Tricarbonyl(trimethylenemethane)ruthenium adsorbed on a full inhibitor layer of (3-aminopropyl)triethoxysilane (bound by APTES → SiC9H22NO3* + ½ H2; 1.3 per nm²), less one molecule per cell, on bare ruthenium(0001) (1.57 nm² cell) was studied in rev-vdW-DF2//r²SCAN+rVV10 (remark: not checked against measurements), where its E_ads of the molecule (negative = bound) equals -0.84 eV.
Within optB88-vdW//r²SCAN+rVV10, the reaction [C4H9S]* + HfCp(OMe)3 → OMe* + [C4H9S]Hf(C5H5)(OMe)2 (HfCp(OMe)3 = (cyclopentadienyl)trimethoxohafnium) at a full inhibitor layer of butanethiol (bound by BuSH → C4H9S* + ½ H2; 6.1 per nm²), less one molecule per cell, on bare copper(111) (1.48 nm² cell) (remark: not checked against measurements; from a constrained structure, not a true saddle) is found to have a saddle-point energy relative to the isolated reactants of 2.37 eV and a surface reaction barrier starting from the adsorbed state of 3.42 eV.
The reaction [C6H5O]* + MoO2Cl2 → Cl* + [C6H5O]MoO2Cl at a full inhibitor layer of phenol (bound by phenol + OH* → C6H5O* + H2O; 4.1 per nm²), less one molecule per cell, on amorphous SiO2 with 4.1 OH per nm² (1.45 nm² cell, gas at 10 Pa) was studied in transition-state theory on rev-vdW-DF2//r²SCAN+rVV10 (remark: not checked against measurements; one patch of a glass that a learned potential made; the slab has a lower form; with estimated vibrations), where its log10(k/s⁻¹) from the adsorbed state at 400 °C equals -1.6.
The reaction [C5H7O2]* + HfCpCl3 → Cl* + [C5H7O2]Hf(C5H5)Cl2* (HfCpCl3 = trichloro(cyclopentadienyl)hafnium) at a full inhibitor layer of acetylacetone (enol) (bound by Hacac + OH* → C5H7O2* + H2O; 3.3 per nm²) on OH-terminated amorphous HfO2 (6.7 OH nm⁻²) (1.19 nm² cell, gas at 10 Pa) was studied in transition-state theory on ωB97M-V//r²SCAN+rVV10 (remark: not checked against measurements; from a constrained structure, not a true saddle; in the adsorbed product the ligand only bridges to the surface; one patch of a glass that a learned potential made; the true top may be higher; with estimated vibrations), where its log10 of the rate constant of the reverse reaction in s⁻¹ at 250 °C equals 3.0.
Within transition-state theory on r²SCAN+rVV10, the reaction C5H7N2* + H2O → IMe + OH* at a full inhibitor layer of 1,3-dimethylimidazol-2-ylidene (bound by IMe → C5H7N2* + ½ H2; 3.4 per nm²) on bare tungsten(110) (1.48 nm² cell, gas at 10 Pa) (remark: this method missed its lab check on layers' densities and losses; other bonds change too; the loss may only thin the layer) is found to have a base-10 logarithm of the per-site net rate in s⁻¹ at 150 °C, assuming no competing reactions of -5.4, a base-10 logarithm of the per-site net rate in s⁻¹ at 250 °C, assuming no competing reactions of -2.9, a base-10 logarithm of the per-site net rate in s⁻¹ at 350 °C, assuming no competing reactions of -1.2 and a base-10 logarithm of the per-site net rate in s⁻¹ at 450 °C, assuming no competing reactions of -0.5.
Within transition-state theory on r²SCAN+rVV10, the reaction [C2H4O]H* + MoO2Cl2 → [C2H4O]MoO2Cl* + HCl at a full inhibitor layer of ethanol (bound by EtOH → C2H5O* + ½ H2; 4.2 per nm²) on bare Pt(111) (1.67 nm² cell, gas at 10 Pa) (remark: not checked against measurements; an unconfirmed saddle; the reference layer relaxed to a lower form; the separated products may be too high; with estimated vibrations) is found to have a base-10 logarithm of the per-site net rate in s⁻¹ at 550 °C, assuming no competing reactions of 0.9.
Within transition-state theory on rev-vdW-DF2//r²SCAN+rVV10, the reaction O-[C3H9Si]* + TiCl4 → O-TiCl3* + [C3H9Si]Cl at a full inhibitor layer of (dimethylamino)trimethylsilane (bound by SiMe3(NMe2) + H* → SiC3H9* + C2H7N; 3.4 per nm²), less one molecule per cell, on OH-terminated amorphous TiO2 (4.1 OH nm⁻²) (1.46 nm² cell, gas at 10 Pa) (remark: not checked against measurements; one patch of a glass that a learned potential made; with estimated vibrations) is found to have a log10(k/s⁻¹) from the adsorbed state at 250 °C of 1.0.
The reaction HfCpCl3 → Hf(C5H5)Cl2* + Cl* (HfCpCl3 = trichloro(cyclopentadienyl)hafnium) on bare Co(0001) (0.84 nm² cell, gas at 10 Pa) was studied in transition-state theory on rev-vdW-DF2//r²SCAN+rVV10 (remark: this method missed its lab check on sticking probabilities), where its Arrhenius Ea of the reaction from the adsorbed state at 250 °C equals 0.02 eV, its log10(k/s⁻¹) from the adsorbed state at 250 °C equals 12.2, its log10 of the rate constant of the reverse reaction in s⁻¹ at 250 °C equals 10.1 and its log10 of the forward rate per site in s⁻¹ at 250 °C, ignoring the reverse reaction equals 4.1.
The reaction Ge-H* + Ru(EtCp)2 → Ge-Ru(EtCp)* + EtCpH (Ru(EtCp)2 = bis(ethylcyclopentadienyl)ruthenium) on dimerized Ge(100)-(2×1) surface saturated with one H atom per dimer atom (1.28 nm² cell) was studied in r²SCAN+rVV10, where its Ru–Ge bond length of the newly formed bond in the product equals 2.30 Å.
Within r²SCAN+rVV10, an inhibitor layer of 2,2,6,6-tetramethyl-3,5-heptanedione (enol) (bound by Hthd → C11H19O2* + ½ H2) on TiN (100), bare (1.78 nm² cell, 0.6 molecules per nm²) is found to have a surface coverage θ from the molecules' van der Waals radii of 0.31, a widest opening diameter of 7.9 Å and a mean vertical distance from the surface to the molecules' topmost atoms of 6.1 Å.
Within rev-vdW-DF2//r²SCAN+rVV10, the reaction Mo(MeCp)(CO)(NO)* + H2 → MoH(CO)(NO)* + MeCpH on AlN(0001), with NH2 on three in four of the top Al atoms and NH3 on the rest, carrying the product of Mo(MeCp)(CO)2(NO) → Mo(MeCp)(CO)(NO)* + CO (1.00 nm² cell) (remark: not checked against measurements; the adsorbed and transition states count from slightly different forms of the surface; the polar slab has an unscreened field; the reference surface relaxed to a lower form) is found to have a surface reaction barrier starting from the adsorbed state of 1.46 eV.
Within HSE06-D3(BJ)//r²SCAN+rVV10, the reaction Cl* + Hf(NEtMe)4 → NEtMe* + HfCl(NEtMe)3 (Hf(NEtMe)4 = tetrakis(ethylmethylamido)hafnium) on Cl/NH-terminated β-Si3N4(0001) (6.0 Cl nm⁻², 6.0 NH nm⁻²) (1.50 nm² cell) (remark: not checked against measurements) is found to have a ΔEr for forming the adsorbed products from the non-interacting reactants of -1.61 eV, a reaction energy between isolated reactants and isolated products of -0.85 eV and a reaction energy for desorption of the gaseous product of 0.75 eV.